DFT results

cubic trinickel aluminide (Ni₃Al) (Pm-3m, #221), interstitial N, N₂ partial pressure of 1 bar, provided no compound precipitates by r2SCAN (remark: not checked against measurements; run without spin, though r2SCAN would give the crystal moments; beyond the dilute limit, so only a formal value) → log₁₀ ceq (dissolved N atoms per host atom, T = 100 °C) -1.8